Simulation summary

Formula & Symmetry & Case & Theory & Result \\
\hline
TaAs2 & C2/m & +0.75% shear strain between [010] and [001] & LDA & strain energy per atom 0.353 meV per atom; shear component of the stress tensor 0.860 GPa \\
Fe3PbTe2 & P63/mmc & - & HSE03 & calculated bandgap 0.00 eV \\